First-principles data

The initial uptake of bis(ethylcyclopentadienyl)ruthenium after the inhibitor iodoethane (100 Pa; a full layer wherever it stays) on bare Ru(0001) versus amorphous Si3N4 with 4.3 NH2 and 4.3 NH per nm² (precursor at 10 Pa) was studied in transition-state theory on rev-vdW-DF2//r2SCAN+rVV10 (no better than guessing on published processes) (remark: this method missed its lab check on sticking probabilities; first steps on ideal surfaces, not a film's selectivity; one patch of a glass that a learned potential made; the slab has a lower form; this approach missed its lab check on selectivity; uptake on Ru(0001) is rough; uptake on Si3N4 is rough), where its log10 of the uptake rate on Ru(0001) over that on Si3N4 (150 °C) equals 15.0, its log10 of the uptake rate on Ru(0001) over that on Si3N4 (250 °C) equals 12.1 and its log10 of the uptake rate on Ru(0001) over that on Si3N4 (350 °C) equals 10.1.